Calculated properties

Calculations on wurtzite indium antimonide with PBEsol yield a bulk elastic modulus of 43 GPa. When InSb (zincblende, F-43m) is measured, the bulk modulus is 47 GPa.